Simulation summary

Ta4PdCo2Se12 (No. 12), after r2SCAN structural relaxation, unit cell with b < a < c
functional: LAK
remark: without dispersion, so weakly bound layers or chains may lie too far apart; its Fermi surface is small, so slight doping could change this greatly
Fermi velocity averaged over the Fermi surface: 4.96 ×10⁵ m/s